Calculated properties

saddle-point configuration for an inward N hop at the Mo(100) surface, 1.3 N/nm², most stable surface site ↔ most stable subsurface site within the top 2.15 Å
functional: rev-vdW-DF2
Δz of N from the topmost clean-surface atoms (positive outward): -2.14 Å
nearest N–Mo separation: 1.95 Å
partial charge on N from Bader analysis: -1.33 e

α-cristobalite SiO2(101) surface with 4.9 NH2 groups per nm², etch step (*O)3Si(NH2) + HCl(g) → (*O)3SiCl + NH3(g) (HCl replacing NH2), computational cell spanning 1.63 nm² in the surface plane
functional: HSE06-D3(BJ)//r²SCAN+rVV10 with a CCSD(T) cluster correction
remark: r2SCAN+rVV10 missed its lab check on barriers; a higher saddle may lie on the way; a lower path may exist; a proton is already shared or passed in the adsorbed state; the saddle covers only a later part of the step; the surface is metastable, as it has a lower form
Ea (from the adsorbed state): 1.13 eV

a Ga dangling bond (backed by three N) with added NH2 near the interface of SiO2 on the polar faces of Al0.25Ga0.75N, 0.6 Å into the Al0.25Ga0.75N from interface 1, the metal face, (0001), of Al0.25Ga0.75N against SiO2
functional: HISS
remark: one site in one model; a metastable level in HSE06; a lower structure may be missing; the passivant also bonds to other atoms; its depth differs with its charge; the same calculation in HSE06 missed its lab check
(+2/+1) charge transition level above the VBM of Al0.25Ga0.75N: 1.26 eV
(+1/0) charge transition level above the VBM of Al0.25Ga0.75N: 0.73 eV

hydrogen-covered Si0.25Ge0.75 (001) surface with 2×1 periodicity, apart from the reaction site, with in-plane lattice constrained to silicon (ε = −3.0%), reaction Ge2H6(g) → GeH3* + GeH3* (dissociative adsorption) at the two atoms of one dimer (bare Si and bare Si), cell cross-section 2.36 nm² parallel to the surface
functional: RPBE//r²SCAN+rVV10
remark: not checked against measurements; one random arrangement of the alloy
adsorption energy before reaction (negative if bound): 0.24 eV
reaction energy relative to the separated reactants: -1.73 eV

bare (0001) β-Si3N4, surface Si atom (bonded to 3 N, and to N of the adsorbate; 0.2 Å below the adsorbate-free surface's top heavy atom; Si-N 1.62 to 1.81 Å, Si-adsorbate N 1.87 Å) beside intact adsorbed Ta(NMe2)5, surface coverage 0.67 nm⁻²
functional: r²SCAN ΔSCF on r²SCAN+rVV10 geometries
remark: its lab check passed, but had no case like this; the surface is metastable, as it has a lower form; at best metastable, as a reacted form is lower
Si 2p3/2 BE (vs. E_vac of the adsorbate-free surface, one-point calibration to experiment): 106.82 eV
Si 2p3/2 BE shift from the substrate signal: 0.02 eV
Si 2p3/2 CLS in the initial-state approximation, relative to the substrate peak: 0.09 eV
final-state relaxation term in BE(Si 2p3/2) − BE(substrate Si 2p3/2): -0.07 eV

an extra Sn atom in amorphous HfO2, charge +1, Fermi level at mid-gap, mean over cells' lowest sites
functional: r²SCAN+rVV10 on r²SCAN geometries
remark: not checked against measurements; a learned potential made the glass; an electronic state is unsure; the glass settled further in some cells
solution energy relative to bulk Sn: 1.22 eV
formation energy with μ_Sn set to the energy of an isolated Sn atom: -2.17 eV

the gas-phase protolysis Hf(CH3O)3(OH) + H2O → Hf(CH3O)2(OH)2 + CH3OH
functional: PBE0-D3(BJ)//ωB97X-D3(BJ)
remark: the same calculation in ωB97M-V missed its lab check on transition metals' reaction enthalpies
reaction enthalpy ΔHr (298 K): 9.8 kJ/mol

Ga on the As sublattice near the interface of an Al0.25Ga0.75As film pseudomorphic to GaAs(001), 0.9 Å into the GaAs from interface 1, site bonded to 4 Ga
functional: HSE06
remark: one site in one model; not converged with the cell's size; this method missed its lab check
optical (vertical) defect level for charge -1 → -2, referenced to the valence band edge of GaAs: 1.00 eV
ionic relaxation energy in charge state -2 after a vertical transition from charge state -1: 0.24 eV
optical (vertical) defect level for charge -2 → -1, referenced to the valence band edge of GaAs: 0.55 eV
ionic relaxation energy in charge state -1 after a vertical transition from charge state -2: 0.21 eV
mass-weighted atomic displacement on charge capture or emission, ΔQ (-1/-2): 2.5 amu^½ Å

Pb substituting for Te in free-standing monolayer 2H-MoTe2
functional: r²SCAN+rVV10 with spin–orbit coupling
remark: such values missed their lab check
(1+/0) CTL above the VBM: -0.10 eV
donor ionization energy (1+/0): 1.14 eV
charge-state transition energy E(+1/0) on the absolute vacuum scale: -5.05 eV
acceptor ionization energy (0/1-): 0.71 eV
(0/1-) CTL below the CBM: 0.33 eV
charge-state transition energy E(0/-1) on the absolute vacuum scale: -4.24 eV

amorphous GaZnO_x (Ga/Zn = 1/1), Ga atom (with a share of the trapped electrons; neighbours O at 1.88, 1.91 and 1.92 Å; nearest metal Ga at 2.54 Å; 1.66 Å from the defect) at an O vacancy (charge 0; the missing O was bonded to 2 Ga and 1 Zn; nearest metals Ga at 1.5 Å, Ga at 1.7 Å, Zn at 2.5 Å, Ga at 3.5 Å and Ga at 3.8 Å)
functional: LAK on r²SCAN geometries
remark: such values missed their lab check; a learned potential made the glass
gallium-71 quadrupolar coupling C_Q: -15.5 MHz
quadrupole asymmetry parameter η: 0.74

non-crystalline MgSiO3, reaction Mg-O + NH3 → Mg-NH2 + H-O of one molecule with one Mg-O bond, at one 1.97 Å bond chosen for a low-lying TS, where the attacked Mg has 4 O neighbors and the leaving O has 1 Si and 2 Mg, at 91° and 141° to the bond
functional: r²SCAN+rVV10
remark: this method missed its lab check on reaction energies; a learned potential made the glass; other bonds change too; the search is unsure in glasses with a metal; the attacked bond doesn't fully break
reaction free energy (25 °C, 1 bar of each gas): 0.31 eV
reaction free energy (400 °C, 1 bar of each gas): 0.93 eV
reaction free energy (900 °C, 1 bar of each gas): 1.70 eV

Ti diffusion along the Σ3 (111)[1-10] symmetric tilt grain boundary in fcc Rh
functional: RPBE
remark: the same calculation in r2SCAN missed its lab check
vacancy-mediated migration barrier of substitutional Ti on Rh sites along [1-10], as an Ti–vacancy pair: 1.67 eV
vacancy-mediated migration barrier of substitutional Ti on Rh sites along [11-2], as an Ti–vacancy pair: 1.67 eV

O interstitial defect near the HfO2–GaN(0001) interface, 3.5 Å into a-HfO2 from interface 1, Ga-face GaN(0001)/a-HfO2, bonded to 3 Hf + 1 O for q = 0, to 4 Hf for q = -2
functional: HSE06
remark: one site in one model; includes a wider rearrangement of the stack; not converged with the cell's size; this method missed its lab check
effective electron correlation energy, U_eff, of the defect in charge state -1: -1.12 eV

anatase TiO2(001) hydroxylated to 4.7 terminal OH groups/nm², surface O atom (bonded to 2 Ti, and to Hf of the adsorbate; 1.1 Å below the adsorbate-free surface's top heavy atom) beside intact adsorbed Hf(OMe)4, surface coverage 0.78 nm⁻²
functional: r²SCAN on r²SCAN+rVV10 geometries
remark: the real surface's full reconstruction is left out
Q_Bader of O (ground state): -1.21 e
O Bader charge (core-hole state, incl. hole charge): -0.76 e

CdCl2 on GaSe (antiparallel heterobilayer, AbbA CbA stacking), stacking listed bottom to top, anions in uppercase, layers strained to a common in-plane lattice constant
functional: rev-vdW-DF2
remark: not checked against measurements
electrostatic potential of the top vacuum region relative to the bottom one: 48.5 mV
in-plane rigid-layer mode frequency: 14.9 cm⁻¹
interlayer breathing mode frequency in the rigid-layer approximation: 27.7 cm⁻¹

gaseous Hf(C2H5)(CH3O)3
functional: ωB97X-D3(BJ)
dipole moment: 1.83 D

gas-phase reaction WO(NH2)3F + NH3 → WO(NH2)4 + HF
functional: transition-state theory with Eckart tunneling on PW6B95-D3(BJ)//ωB97X-D3(BJ)
remark: the same calculation in ωB97M-V missed its lab check on rates
log₁₀[k∞(100 °C)/(cm³ molec⁻¹ s⁻¹)]: -25.7
log₁₀[k∞(200 °C)/(cm³ molec⁻¹ s⁻¹)]: -22.5
log₁₀[k∞(300 °C)/(cm³ molec⁻¹ s⁻¹)]: -20.7
log₁₀[k∞(400 °C)/(cm³ molec⁻¹ s⁻¹)]: -19.5

AlCl2F adsorbed on Al-terminated D023-ZrAl3(110)
functional: RPBE//rev-vdW-DF2
remark: the same calculation in rev-vdW-DF2 missed its lab check
E_ads (negative if bound): -1.55 eV
E_form using solid Al and HCl, HF and H2 gases as references: -4.65 eV

reaction TiCpCl3* → TiCl3* + (Cp)* on Si-terminated C54-TiSi2(111) precovered with 7.3 CH3 per nm², 1.36 nm² of surface per periodic cell
functional: harmonic transition-state theory on r²SCAN+rVV10//rev-vdW-DF2
remark: the same calculation in rev-vdW-DF2 missed its lab check on clean surfaces' barriers; the surface itself rearranges; the layer rearranges into a lower form than its reference; counts from the reactant's rearranged layer; the top may be too high, as its layer is in a higher form than the reactant's; may include a further rebuilding of the surface; only an estimate, as no saddle converged; may be too fast, as any rise to the separated fragments isn't counted
log₁₀ of the forward rate constant kf (s⁻¹) at 200 °C: -18.6
log₁₀ of the forward rate constant kf (s⁻¹) at 300 °C: -12.8
log₁₀ of the forward rate constant kf (s⁻¹) at 400 °C: -8.6

adsorbate-free W (110) facet, Si atom (bonded to H and 3 N) of intact adsorbed SiH(NMe2)3, surface coverage 0.88 nm⁻²
functional: r²SCAN+rVV10
remark: at best metastable, as a reacted form is lower
interatomic distance between bonded Si and H atoms: 1.53 Å
interatomic distance between bonded Si and N atoms: 1.87 Å
height h above the top non-H atom of the adsorbate-free slab: 2.5 Å

amorphous multicomponent oxide with In, Ga and Zn cations in a mole ratio of 1:3:2, Ga atom (neighbours O at 1.80, 1.85, 1.85 and 1.91 Å; nearest metal Zn at 2.85 Å; 2.08 Å from the defect) at an O vacancy (charge +2; the missing O was bonded to 3 Ga and 1 Zn; nearest metals Ga at 2.1 Å, Ga at 2.3 Å, Ga at 2.3 Å, Zn at 2.4 Å and Ga at 3.0 Å)
functional: HSE06 ΔSCF on r²SCAN geometries
remark: not checked against measurements; a learned potential made the glass; without the cell's charged background, about 0.2 eV higher per unit of positive charge
ΔBE(Ga 2p) relative to the Ga mean in the defect-free film: 0.73 eV

an O vacancy near the interface of amorphous Y2O3 on amorphous SiO2, 5.3 Å into the amorphous Y2O3 from interface 1, at a site bonded to 3 Y
functional: r2SCAN
remark: one site in one model; a lower structure may be missing; the same calculation in HSE06 missed its lab check
ε(+2/+1) − E_VBM, a-Y2O3: 2.80 eV

rhombohedral lanthanum aluminate (space group R-3c, rhombohedral), complex of a vacancy on the La sublattice and an interstitial H atom (V_La–H_i), charge -2, C2 symmetry, local vibrational mode: the 2nd highest of 2, a bend or wag of H across its bond to O
functional: PBEsol at r²SCAN's lattice
harmonic vibrational frequency: 919 cm⁻¹

amorphous multicomponent oxide with In, Ga and Zn cations in a mole ratio of 4:2:3, O atom (bonded to 1 Ga and 3 Zn; 2.71 Å from the defect) at an O vacancy holding one H (charge -1; as H on metal; the missing O was bonded to 2 In and 2 Zn; nearest metals In at 1.7 Å, In at 2.1 Å, Zn at 2.3 Å, Zn at 2.3 Å and In at 3.2 Å)
functional: r2SCAN
remark: not checked against measurements; a learned potential made the glass; metals trap two of the electrons, and in HSE06 such forms are almost never as stable as charge +1; without the cell's charged background, about 0.2 eV higher per unit of positive charge; with the core hole its sign may differ
initial-state O 1s core-level shift (CLS) from the mean O binding energy in the defect-free film: 0.31 eV
O 1s binding energy shift in the initial-state approximation, relative to the same atom without the defect: 0.18 eV

monoclinic ZrO2 (space group P21/c), C on O's site next to C on O's site, charge +1, at a 3-fold site of O, C1 symmetry
functional: HSE06 at r²SCAN's lattice
carbon–carbon bond distance in the defect centre: 1.290 Å

AlN (wurtzite), Ca content 8.33% and Hf content 8.33% of cation sites, Al40Ca4Hf4N48 SQS (one configuration), (0001) film strained biaxially by -3%, homogeneous +P to -P or reverse switching through the layered hexagonal structure
functional: PBEsol
remark: the same calculation in r2SCAN+rVV10 missed its lab check; real films switch at far lower fields
theoretical intrinsic coercivity from the steepest slope of the polarization-reversal path, forward: 44.4 MV/cm
intrinsic coercive field for backward switching, from the steepest slope of the energy path: 41.4 MV/cm

short-circuited NbN(111)/Hf0.5Zr0.5O2(001)/NbN(111) capacitor with a polar Pca2_1 film and Nb-terminated electrodes, 8 cation planes thick, ordered alloy, rock-salt NbN strained to fit the film, abrupt single-domain model, polarization counted from cubic fluorite, polarized from bottom to top, with one O moved from the film's outermost layer into the electrode at the top interface, one per 79 Å², neutral cell
functional: RPBE on r²SCAN+rVV10 geometries
remark: the same calculation in r2SCAN+rVV10 missed its lab check; an electrode reconstructed; includes a change in the film far from the defect
O transfer energy from the film into the electrode: 2.19 eV

hydrogenated amorphous silicon carbide (SiC:H) with 42% H (modelled as Si40C44H60), reaction Si-C + HBr → Si-Br + H-C of one molecule with one Si-C bond, at one 1.88 Å bond picked as typical, with the attacked Si bonded to 3 C and 1 Si, and the leaving C to 2 H and 2 Si at angles of 101°, 113° and 116° to the bond, before the molecule comes
functional: r²SCAN+rVV10
remark: the glass is a bond-switching model
Bader charge on the attacked Si atom: 2.09 e
QTAIM charge of the leaving C atom: -1.44 e

aqueous cleavage of the Si-O bond of Si(OSi(OH)3)2F-OSi(OH)3 (a cluster model of SiO2) by OH⁻, 3 additional explicit water molecules, 1 M etchant, associative mechanism
functional: LC-ωPBE-D3(BJ)/SMD//B3LYP-D4
remark: this method missed its lab check; rough, as its top isn't a saddle
decadic logarithm of the Eyring–Polanyi rate per bond in s⁻¹ at 25 °C with etchant at 1 mol dm⁻³: 2.8

bare MgO(100), ordered monolayer of the thiol C10H5F17S (R-SH → RS* + H*, R = 1H,1H,2H,2H-perfluorodecyl, H* on a surface anion), 2.84 molecules per nm², 1 per cell
functional: rev-vdW-DF2
remark: protons moved, so the layer isn't quite the equation's product
n(gauche) for the tail bonds: 1 per cell
average number of bonds anchoring the adsorbate to the surface: 1 per molecule
adsorbate–substrate bond distance r(S–Mg): 2.77 Å

gas-phase reaction Sn(NH2)2Cl2 + NH3 → Sn(NH2)3Cl + HCl
functional: ωB97X-D3(BJ)
Sn–Cl interatomic distance for the bond that reacts in the first reactant: 2.31 Å
Mayer bond order in reactant 1 of the Sn–Cl bond involved in the reaction: 0.98
Sn partial charge in the first reactant (Hirshfeld scheme): 0.63 e
second reactant's reacting H–N bond length: 1.01 Å
Mayer bond order (MBO) of the reactive H–N bond in the second reactant: 1.00

Nb4N3 (space group I4/mmm, tetragonal), Pt substitutional on Nb (Pt_Nb), lowest-energy inequivalent site
functional: PBEsol on r²SCAN geometries
remark: not checked against measurements
Pt impurity formation energy, referenced to bulk Pt and bulk Nb: 3.30 eV